Computed values

With DFT-HSE06, we obtain for a Mg atom occupying a Si lattice site adjacent to a vanadium atom occupying a Si lattice site in 4H-carborundum (4H polytype, charge +1, spin 1, on the hexagonal site of Si and the quasi-cubic site of Si, about Cs symmetry, nucleus: C with 3 Si at 1.84 to 1.86 Å and 1 Mg at 2.13 Å, with the most spin, mean of 2 alike) a smallest-magnitude principal component of the carbon-13 HFC tensor of -2.40 MHz, a principal ¹³C hyperfine coupling constant of intermediate magnitude of -3.28 MHz, a principal ¹³C hyperfine coupling constant of largest magnitude of 62.2 MHz and a core-polarization contribution to the ¹³C isotropic hyperfine coupling constant of -25.3 MHz.
Calculations on Pd(C) in cubic diamond (carbon) (charge +1, spin 1/2, about C3v symmetry, nucleus: C with 4 C at 1.52 to 1.55 Å, 2.25 Å from the atom with the most spin, mean of 3 alike) with DFT-HSE06 yield a smallest-magnitude principal component of the carbon-13 HFC tensor of 33.2 MHz, a principal ¹³C hyperfine coupling constant of intermediate magnitude of 33.4 MHz, a principal ¹³C hyperfine coupling constant of largest magnitude of 46.2 MHz and a core-polarization contribution to the ¹³C isotropic hyperfine coupling constant of -3.61 MHz.